Simulation summary

[TM] magnesium tetraboride (Pnma), copper dopant on a magnesium site, on 1 of 8 sublattice sites (remark: doubtful: it includes the strain energy of another functional's geometry): substitution energy = 1.85 eV
[DFT (r2SCAN)] ordered CdS0.75Se0.25 (P-4m2), bismuth dopant on a cadmium site (next to 2 S and 2 Se), on 1 of 16 sublattice sites: substitution energy = 2.55 eV
[PET-MAD-S 1.6+D3(BJ) (machine-learned potential)] Bi10Se3 (R-3m), tellurium dopant on a selenium site (3-fold site), on 1 of 12 sublattice sites: substitution energy = 0.19 eV
[SevenNet-l3i5 (machine-learned potential)] γ-gallium selenide, molybdenum dopant on a selenium site (site 2 of 2), on 1 of 14 sublattice sites (remark: doubtful: it includes the strain energy of another functional's geometry): substitution energy = 4.42 eV